[r2SCAN+rVV10] a single Al adatom on Al(111) with Ag in a quarter of its top layer (remark: the added element's arrangement is assumed): distance to the nearest Al atom (at the easiest hop's saddle) = 2.65 Å, height above the clean surface's outermost atom (at the easiest hop's saddle) = 2.02 Å, magnitude of its Hirshfeld spin moment (at the easiest hop's saddle) = 0.00 μB